Computed values

Te(SiMe3)2 adsorbed on bare Cu(111), not dissociated, surface concentration 0.67E14 cm-2; r2SCAN+rVV10; shortest adsorbate–surface Te–Cu distance 2.67 Å; largest change in Si–Te bond distance upon adsorption 0.081 Å; largest change in Si–C bond distance upon adsorption -0.013 Å